DFT results

ruthenarsenite (RuAs)
functional: DFT-r2SCAN
cell volume per atom: 15 A^3/atom

monoclinic Ag16 Ga1 In15 S16 Se16(021) surface (C2)
functional: DFT-r2SCAN
surface energy per unit area: 0.4 J/m2

monoclinic Hf1 Se4 Ta1 (C2/m)
functional: vdW-DF-cx
cell volume per atom: 23 A^3/atom

triclinic Li2 O7 W2 (P-1)
functional: DFT-HSE06
net magnetization: 0.0 μB/atom

Gd11InAl20O48 (F222)
functional: DFT-r2SCAN
cell volume per atom: 11 A^3/atom

AgSb2Te4 (R-3m)
functional: r²SCAN+rVV10
crystallographic density D_x: 6.84 g/cm³
E_compound − E_competing phases: -1 meV atom⁻¹
E_coh: 2.80 eV atom⁻¹
D(E_F): 0.41 per eV per atom

orthorhombic Ge3 La3 Li1 (Cmcm)
functional: DFT-r2SCAN
remark: the magnetic order is undecided
maximum local magnetic moment: 0.16 Bohr magnetons
μ_0M_s: 0.09 T
modulus of the electron spin polarization P(E_F): 7 %
lowest energy among non-FM spin configurations, referenced to FM: 2 meV per magnetic atom

tetragonal In2 Sb4 Sn1 Zn1 (I-42m)
functional: r²SCAN+rVV10
shear modulus G: 24 GPa
Young modulus: 63 GPa

tetragonal La1 Pt1 Sc1 (P4/nmm)
functional: r²SCAN+rVV10
net magnetization: 0.0 μB/atom

MnFeCo6 (Amm2)
functional: r²SCAN+rVV10
shear modulus G: 110 GPa
Young modulus: 278 GPa

tetragonal As4 Ga3 Ge1 (I-42m)
functional: r²SCAN+rVV10
incompressibility: 62 GPa

monoclinic Be35 Mo1 Se36 (Cm)
functional: DFT-r2SCAN
crystallographic density D_x: 4.18 g/cm³
E_compound − E_competing phases: 118 meV atom⁻¹
E_coh: 4.00 eV atom⁻¹

B1 SrSe
functional: DFT-HSE06
E_f: -2.3 eV atom⁻¹
experimental value: formation enthalpy -385.8 kJ/mol (298 K)

hexagonal In1 Mo3 S3(31-40) surface (P63/m)
functional: DFT-r2SCAN
remark: perhaps lowered by a distortion
surface energy per unit area: 0.1 J/m2

Sc3GaN2 (P63/mmc)
functional: r²SCANh
crystallographic density D_x: 4.53 g/cm³
E_compound − E_competing phases: 48 meV atom⁻¹

Y3ScO6 (Ia-3)
functional: DFT-r2SCAN
calculated band gap: 4.3 eV

orthorhombic Al2 Ca3 Si2 (Immm)
functional: DFT-r2SCAN
crystallographic density D_x: 2.24 g/cm³
E_compound − E_competing phases: 6 meV atom⁻¹
E_coh: 3.76 eV atom⁻¹
D(E_F): 0.24 per eV per atom

hexagonal La5 Sb3(10-12) surface (P63/mcm)
functional: r²SCAN+rVV10
surface energy per unit area: 0.9 J/m2

monoclinic B6 Bi4 O15(001) surface (C2/c)
functional: DFT-r2SCAN
surface energy per unit area: 0.4 J/m2

rhombohedral Cd2 In2 O5 (R3m), start: HSE06
functional: G₀W₀@HSE06
minimum direct G0W0 band gap (HSE06 starting point): 2.23 eV
G0W0 offset of the lowest direct gap above the band gap (HSE06 starting point): 0.00 eV

monoclinic Ba15 Cd1 F24 O4 (Cm)
functional: PBE0
E_f: -3.7 eV atom⁻¹

hexagonal Br2 Cs1 Hg1 N1 O3 (P63/mmc)
functional: r²SCAN+rVV10
remark: or more
hole effective mass in the heaviest direction: 50 m₀

monoclinic Ag16 Bi1 F56 Ga7 Mg8 (C2/m)
functional: DFT-r2SCAN
cell volume per atom: 13 A^3/atom

tetragonal Ba1 Mg6 Si2(113) surface (P4/mmm)
functional: DFT-r2SCAN
E_vac − E_F: 3.4 eV

Co2AlGe2 (P-3m1)
functional: DFT-r2SCAN
shear modulus G: 74 GPa
Young modulus: 192 GPa

tetragonal In3 Rh1(100) surface (P42/mnm)
functional: RPBE
surface energy per unit area: 0.6 J/m2

monoclinic Hg1 Mg2 Te3 (Cc)
functional: a fit to the RPA's screening (on r²SCAN's bands)
reciprocal screening length: 1.09 Å⁻¹

rhombohedral Si1 Te1(01-12) surface (R3m)
functional: r²SCAN+rVV10
surface energy per unit area: 0.4 J/m2

monoclinic Au1 Bi2 Rb1 (P2/m)
functional: r²SCAN+rVV10
calculated band gap: 0.0 eV

monoclinic O8 Pb2 Ti3(100) surface (C2/m)
functional: the study of adsorption in HSE06 (starting from r²SCAN's structures)
H adsorption energy (HSE06): 0.39 eV

monoclinic Sn1 Te5(11-1) surface (P2/m)
functional: DFT-r2SCAN
E_vac − E_F: 4.9 eV

tetragonal Li1 Sb1 Zr1 (P4/nmm)
functional: DFT-r2SCAN
incompressibility: 74 GPa